HSE gives the (010) surface of ordered Ga0.4Al0.6As0.2Sb0.8 [Cm] (4.3 Å film) a calculated minimum direct band gap of 2.054 eV.
r²SCAN predicts that the (11-20) surface of BaPtTeO6 [P312] (10.5 Å film) (remark: doubtful: the cells may differ in a second way, such as a distortion that only some of them made, so their differences needn't come from the stated change) has a calculated minimum direct band gap of 1.103 eV.
rev-vdW-DF2 gives the (110) surface of MgHN [Ama2] (7.0 Å film) a calculated minimum direct band gap of 2.107 eV.
HSE gives Ca2WO5 [C2] a calculated minimum direct band gap of 5.367 eV.